RPBE on rescaled r2SCAN geometries run on NiSi in Pnma, No. 62, pair of substitutional Ga on the Si site and off-centre substitutional O on the Ni site, MnP prototype, 96-site cell, pair distance d = 2.03 Å vs 2.31 Å between their ideal sites, no host neighbors in common, O 2-fold coordinated by Si (remark: not checked against measurements; may include binding to the vacancy beside O) finished: pair binding energy (positive when binding is favorable) = 0.163 eV
RPBE on rescaled r2SCAN geometries run on Cu in Fm-3m, No. 225, pair of substitutional Mn and S atoms on the Cu sublattice, cell with 108 lattice sites, actual separation 3.60 Å, nominal site separation 3.57 Å, 4 mutual host neighbours (remark: the same calculation in r2SCAN missed its lab check on indium's pairs in Cu and Ag) finished: pair binding energy (positive when binding is favorable) = -0.026 eV